DFT (r2SCAN) gives NbHf2Te3SSe2 (Cm) an electronic density of states near the Fermi level (within about 0.2 eV) of 0.416 states/eV per atom. DFT (PBEsol) gives SrMg$_{3}$Ge$_{8}$O$_{20}$ (Pm) a V/N of 10.5 Å3/atom. DFT (r2SCAN) predicts that Li2PbSi (F-43m) has an electronic density of states near the Fermi level (within about 0.2 eV) of 0.312 states/eV per atom and an average band velocity magnitude at E$_{F}$ of 6.024 10⁵ m/s. rev-vdW-DF2 predicts that B$_{2}$S$_{2}$O$_{9}$ (C2) (at 1.5 GPa) has a V/N of 10.3 Å3/atom. GFN1-xTB (tight binding) gives Ti$_{4}$PtS$_{10}$ (C2/m) (+2% biaxial strain in the (001) plane) a theoretical E$_{g}$ of 0.30 eV. DFT (r2SCAN) gives NaBaVF$_{6}$ (P312) (+1% biaxial strain in the (0001) plane) a total magnetic moment per atom of 0.22 μB/atom. DFT (PBEsol) predicts that Zn$_{2}$Pd$_{6}$B (Fm-3m) has a minimum optical phonon frequency ω$_{min}$ at the Γ point (imaginary modes negative) of -47.88 cm^-1. hybrid DFT (HSE06) gives Hf$_{4}$MnRh$_{3}$ (P4/mmm) (+1.6% uniaxial strain along [110]) a theoretical E$_{g}$ of 0.00 eV. PET-OMAD-S (machine-learned potential) predicts that InAlAsSb (Pmc2$_{1}$) has a formation energy of -0.17 eV/atom. hybrid DFT (HSE06) predicts that Cd$_{3}$Se$_{2}$Te (P31m) has a theoretical E$_{g}$ of 1.32 eV. WC gives Cs$_{2}$TaBr$_{6}$ (Fm-3m) a V/N of 32.9 Å3/atom. hybrid DFT (HSE06) gives NbNi2Cu3Al2 (P3m1) an electronic density of states near the Fermi level (within about 0.2 eV) of 0.355 states/eV per atom. SCAN gives C$_{12}$H$_{12}$S$_{4}$ (P2$_{1}$/c) (at 6 GPa) an average electron effective mass of 4.33 m_0. MVS predicts that PdGeS3 (C2/m) has a median optical excitation energy of 4.892 eV. WC gives cubic caesium lead bromide (Pm-3m) (remark: doubtful: it includes the strain energy of another functional's geometry) a formation energy of -1.39 eV/atom. DFT (PBEsol) predicts that InGa5P3As3 (Pmm2) has a bulk modulus of 73 GPa.